{"formula": "TaMoReSe6", "sg": "Cm", "case": "sheet, 1 layer", "xc": "HSE06+D3", "conduction band minimum below the vacuum level [eV]": 4.01}
{"formula": "(100)-oriented tetragonal In2BP3 surface", "sg": "I-4m2, tetragonal", "case": "7.5-Å-thick slab", "xc": "r2SCAN+D3(BJ)", "conduction band minimum below the vacuum level [eV]": 4.60}
{"formula": "(11-20)-oriented trigonal BaOsFeO6 surface", "sg": "P312, trigonal", "case": "10.2-Å-thick slab", "xc": "PBEsol", "remark": "doubtful", "conduction band minimum below the vacuum level [eV]": 5.05}
{"formula": "monoclinic AgAuCl4", "sg": "C2/c, monoclinic", "case": "ultrathin sheet, 1 monolayer", "xc": "r2SCAN+D3(BJ)", "conduction band minimum below the vacuum level [eV]": 5.90}
{"formula": "hexagonal SnZnSeTe", "sg": "P6_3mc, hexagonal", "case": "ultrathin sheet, 2-layer-thick film", "xc": "rVV10", "remark": "doubtful", "conduction band minimum below the vacuum level [eV]": 5.37}
{"formula": "(100)-oriented tetragonal Si3Ge2Sn surface", "sg": "I-4m2, tetragonal", "case": "8.0 Å slab, dangling bonds saturated with H", "xc": "HISS", "conduction band minimum below the vacuum level [eV]": 3.22}
{"formula": "CuInS2", "sg": "R3m", "case": "(11-20) surface, 3.9 Å film", "experiment": "CuInS2 (chalcopyrite, I-42d): electron affinity 4.04 eV", "xc": "PBEsol", "conduction band minimum below the vacuum level [eV]": 4.05}
{"formula": "monoclinic ordered Sb2Se0.5Te2.5", "sg": "P2/m, monoclinic", "case": "ultrathin sheet, 1 monolayer", "xc": "rev-vdW-DF2", "conduction band minimum below the vacuum level [eV]": 4.54}
{"formula": "Pd2Se3", "case": "neutral antisite Pd on the Se sublattice (PdSe) (3-fold site) in a sheet, 20-atom supercell", "xc": "LDA", "remark": "doubtful", "conduction band minimum below the vacuum level [eV]": 4.88}
{"formula": "(11-20)-oriented trigonal CaAg2S2 surface", "sg": "P-3m1, trigonal", "case": "10.3-Å-thick slab", "xc": "TM", "conduction band minimum below the vacuum level [eV]": 3.75}
{"formula": "MgZnTe2", "sg": "I-42d", "case": "(110) surface, 11.1 Å film", "xc": "HSE06", "conduction band minimum below the vacuum level [eV]": 3.08}
{"formula": "(11-20)-oriented rhombohedral ZnAlPS surface", "sg": "R3m, rhombohedral", "case": "13.4-Å-thick slab", "xc": "r2SCAN+D3(BJ)-ATM", "conduction band minimum below the vacuum level [eV]": 3.90}
{"formula": "(001)-oriented monoclinic ScSeS surface", "sg": "C2/m, monoclinic", "case": "15.1-Å-thick slab", "xc": "r2SCAN", "conduction band minimum below the vacuum level [eV]": 4.32}
{"formula": "(110)-oriented tetragonal In2GeS surface", "sg": "I-42d, tetragonal", "case": "8.5-Å-thick slab", "xc": "WC", "conduction band minimum below the vacuum level [eV]": 3.86}
{"formula": "triclinic CuV2F12", "sg": "P-1, triclinic", "case": "ultrathin sheet, 1 monolayer", "xc": "HSE06+D3(BJ)", "conduction band minimum below the vacuum level [eV]": 6.57}
{"formula": "Sr2CuGe2O7", "sg": "P-421m", "case": "(100) surface, 8.3 Å film", "xc": "SOGGA", "conduction band minimum below the vacuum level [eV]": 3.88}
{"formula": "ZrP2O6F2", "case": "substitutional Cl impurity at the F site (ClF) in a sheet, 1-in-6 replacement", "xc": "TM", "remark": "doubtful", "conduction band minimum below the vacuum level [eV]": 3.36}
{"formula": "(010)-oriented monoclinic Cd2ZnTe3 surface", "sg": "Cc, monoclinic", "case": "20.2-Å-thick slab", "xc": "WC", "conduction band minimum below the vacuum level [eV]": 4.07}
{"formula": "(100)-oriented orthorhombic WTiO4 surface", "sg": "P2_12_12, orthorhombic", "case": "4.6-Å-thick slab", "xc": "SOGGA", "conduction band minimum below the vacuum level [eV]": 5.13}
{"formula": "Hf3S3Se2Te", "case": "neutral antisite S on the Se sublattice (SSe) in a sheet, 36-atom supercell", "xc": "AM05", "remark": "doubtful", "conduction band minimum below the vacuum level [eV]": 4.94}
{"formula": "BSe", "case": "ultrathin sheet", "xc": "r2SCAN", "conduction band minimum below the vacuum level [eV]": 2.64}
{"formula": "(10-11)-oriented trigonal ZnBi2O6 surface", "sg": "P-31m, trigonal", "case": "9.7-Å-thick slab", "xc": "PBEsol+U", "conduction band minimum below the vacuum level [eV]": 7.01}
{"formula": "BiTaO4", "sg": "Cm", "case": "(010) surface, 5.9 Å film", "xc": "HSE06", "conduction band minimum below the vacuum level [eV]": 2.03}
{"formula": "HfZr2S3Se3", "case": "ultrathin sheet", "xc": "r2SCAN+D3(BJ)", "remark": "doubtful", "conduction band minimum below the vacuum level [eV]": 5.12}